Simulation summary

1. Ba2ZnAl (space group P4/mmm): PET-OMat-S (machine-learned potential) B_0 22 GPa
2. tetragonal YTi2Ru3 (space group #123): PBEsol B_0 185 GPa